| Crystal | Symmetry | Functional | Result |
|---|---|---|---|
| Nb3In | Fm-3m, cubic | r²SCAN | net magnetic moment μ 0.0 μ_B/atom |
| Rb2ZrSnTe4 | C2/c, monoclinic | r²SCAN+rVV10 | heat of formation -0.9 eV per atom |